TiTa$_{2}$Nb$_{2}$ in R-3m, No. 166 / linear response in PBEsol, with spin-orbit coupling / electron-phonon coupling constant λ including spin-orbit coupling 1.19
C15 HfW$_{2}$ / linear response in PBEsol, with spin-orbit coupling / electron-phonon coupling constant λ including spin-orbit coupling 0.20
Ta2Te2S in P21/m / linear response in PBEsol, with spin-orbit coupling / electron-phonon coupling constant λ including spin-orbit coupling 0.53
AcMg in Pm-3m, No. 221 / linear response in PBEsol, with spin-orbit coupling / electron-phonon coupling constant λ including spin-orbit coupling 0.54
Hf$_{3}$Te$_{2}$ in I4/mmm, No. 139 / linear response in PBEsol, with spin-orbit coupling / electron-phonon coupling constant λ including spin-orbit coupling 0.39
tetragonal WSi2 in I4/mmm / linear response in PBEsol, with spin-orbit coupling / electron-phonon coupling constant λ including spin-orbit coupling 0.080
Pb$_{2}$La$_{4}$Cl$_{3}$ in P-3m1, No. 164 / linear response in PBEsol, with spin-orbit coupling / electron-phonon coupling constant λ including spin-orbit coupling 0.43
ZrTaC$_{2}$ in R-3m, No. 166 / linear response in PBEsol, with spin-orbit coupling / electron-phonon coupling constant λ including spin-orbit coupling 0.52
Ta2Te in P4/nmm / linear response in PBEsol, with spin-orbit coupling / electron-phonon coupling constant λ including spin-orbit coupling 0.63
ZrNbPt$_{6}$ in P4/mmm, No. 123 / linear response in PBEsol, with spin-orbit coupling / electron-phonon coupling constant λ including spin-orbit coupling 0.34